Simulation summary

Crystal; Symmetry; Method; Result
Zr2ScN3; Immm, no. 71; DFT-r2SCAN; "elastic constant C44 157 GPa; elastic constant C55 197 GPa; elastic constant C66 157 GPa"
Cu2ZnSiS4 (copper zinc silicon sulfide); Pmn2_1, no. 31; DFT-r2SCAN; "elastic constant C44 33.2 GPa; elastic constant C55 33.0 GPa; elastic constant C66 36.0 GPa"
RbAmO5C; P6_3/mmc, no. 194; DFT-r2SCAN; "elastic constant C11 99.1 GPa; elastic constant C12 56.6 GPa; elastic constant C13 17.5 GPa; elastic constant C33 25.3 GPa; elastic constant C44 20.3 GPa"
InLa6Si2; Immm, no. 71; DFT-r2SCAN; "elastic constant C44 27.1 GPa; elastic constant C55 18.3 GPa; elastic constant C66 20.6 GPa"
Al11PtMg17; Cm, no. 8; DFT-r2SCAN; elastic constant C46 1.4 GPa
Ta2ZnC; P63/mmc; DFT-r2SCAN; "elastic constant C11 355 GPa; elastic constant C12 159 GPa; elastic constant C13 120 GPa; elastic constant C33 283 GPa; elastic constant C44 129 GPa"
ZnAs2; P43212; DFT-r2SCAN; "elastic constant C11 99.2 GPa; elastic constant C12 46.9 GPa; elastic constant C13 39.5 GPa; elastic constant C33 103 GPa; elastic constant C44 36.4 GPa; elastic constant C66 51.7 GPa"
TaMo2; P4/mmm; DFT-r2SCAN; "elastic constant C11 447 GPa; elastic constant C12 159 GPa; elastic constant C13 155 GPa; elastic constant C33 444 GPa; elastic constant C44 87.4 GPa; elastic constant C66 85.9 GPa"
HfNb2Mn; Immm; DFT-r2SCAN; "elastic constant C11 304 GPa; elastic constant C12 123 GPa; elastic constant C13 98.4 GPa; elastic constant C22 251 GPa; elastic constant C23 141 GPa; elastic constant C33 264 GPa"
TlB3O5; C2/c; DFT-r2SCAN; "elastic constant C44 43.6 GPa; elastic constant C55 63.4 GPa; elastic constant C66 82.0 GPa; elastic constant C15 -58.4 GPa; elastic constant C25 -27.2 GPa; elastic constant C35 -34.6 GPa"
CaNi6In6; Immm; DFT-r2SCAN; "elastic constant C11 185 GPa; elastic constant C12 68.4 GPa; elastic constant C13 76.6 GPa; elastic constant C22 230 GPa; elastic constant C23 62.6 GPa; elastic constant C33 193 GPa"
3R-LiTiS2; R-3m; DFT-r2SCAN; "elastic constant C11 154 GPa; elastic constant C12 33.5 GPa; elastic constant C13 30.3 GPa; elastic constant C33 108 GPa; elastic constant C44 35.3 GPa; elastic constant C14 4.6 GPa"